First-principles data

Formula; Space group; Case; Method; Remark; Result
4H-silicon carbide; P6_3mc; Mg_Si-Si_C associate, 4H polytype, charge -1, spin 1/2, on the quasi-cubic site of C and the quasi-cubic site of Si, about C3v symmetry, nucleus: C with 4 Si at 1.87 to 1.89 Å, 5.8 Å from the atom with the most spin, mean of 6 alike; r²SCAN on HSE06 geometries; -; Voronoi spin population of the atom 0.003 electrons
amorphous In-Ga oxide (In:Ga = 3:1); -; O atom (of those within 4 Å) whose 1s level changes most at an O vacancy holding two H (charge 0); HSE06 on r²SCAN geometries; "such values missed their lab check; a learned potential made the glass"; "mean absolute nuclear quadrupole coupling constant C_Q of oxygen-17 across 8 sites 3.66 MHz; smallest absolute ¹⁷O NQCC (C_Q) of 8 oxygen sites 1.87 MHz; maximum magnitude of the ¹⁷O quadrupolar coupling constant C_Q over 8 sites 5.92 MHz; 1σ dispersion in the magnitude of C_Q (e²qQ/h) for ¹⁷O over 8 sites 1.80 MHz"
polar orthorhombic hafnium oxide; Pca2_1; Sc_Hf-Si_Hf associate, charge 0, spin 1/2, about C1 symmetry, nucleus: O with 1 Si at 1.77 Å, 1 Sc at 2.57 Å and 1 Hf at 2.65 Å, with the most spin; HSE06; "a lower, rearranged state exists; the electron may be partly the host's own"; "isotropic hyperfine parameter a for ¹⁷O -50.9 MHz; ¹⁷O anisotropic HFCC A_aniso (A∥ = A_iso + 2A_aniso) -121 MHz; nuclear quadrupole coupling constant of ¹⁷O -12.2 MHz; electric field gradient asymmetry parameter 0.68; Voronoi spin population of the atom 0.785 electrons; site-projected net spin of s character (PAW sphere) 0.012 electrons"
the gas-phase protolysis Al(C2H5)2Cl + HCl → Al(C2H5)Cl2 + C2H6; -; -; PW6B95-D3(BJ)//ωB97X-D3(BJ); the same calculation in ωB97M-V missed its lab check on activation energies; ΔH‡(298 K) relative to separated reactants on the singlet surface -2.0 kJ/mol
sapphire (alumina); -; point defect Se_O, relaxed off-site Se, interstitial–vacancy-like configuration, defect charge +4; r²SCAN + T-matrix; "not checked against measurements; the defect's scattering is probably a little low; a charged defect's resonance can depend on the cell's size"; frequency of the lowest phonon-scattering resonance, sharp or broad, determined from scattering phase shifts 3.4 THz
the reaction (CH3)2NNH2* → N(CH3)2* + NH2* on Ru(0001) precovered with 2.9 PF3 per nm²; -; 1.02 nm² cell; RPBE//rev-vdW-DF2; -; "reaction barrier measured from the adsorbed reactant 0.48 eV; transition-state energy relative to that on the clean surface, both referenced to the gas phase 0.05 eV"
amorphous In-Ga-Zn-O (In:Ga:Zn = 3:1:1); -; "In atom (bonded to 6 O; 3.41 Å from the defect) at interstitial H (charge -1; as a hydroxyl; nearest metals Zn at 2.4 Å, In at 2.6 Å, Ga at 2.6 Å, In at 2.7 Å and In at 2.9 Å)"; HSE06 on r²SCAN geometries; "such values missed their lab check, which had only other elements; a learned potential made the glass; metals trap two of the electrons, and in HSE06 such forms are almost never as stable as charge +1; includes a lasting rearrangement of the glass"; ¹¹⁵In quadrupolar coupling constant C_Q 355 MHz
α-cristobalite SiO2(101) surface with 4.9 single silanol groups per nm²; -; "O atom (in C12H21O5Ti; bonded to 2 O) of the adsorbed product of the step O-Ti(C5Me5)(OMe)2* + O3 → O-Ti(OMe)2(C5Me5O3)* (earlier: Ti(C5Me5)(OMe)3 binds at O-H and loses OMe as MeOH), adsorption density 0.61 nm⁻²"; r²SCAN ΔSCF on r²SCAN+rVV10 geometries; "its lab check passed, but had no case like this; the product may have lower forms"; ΔBE_initial(O 1s) vs. substrate peak 2.88 eV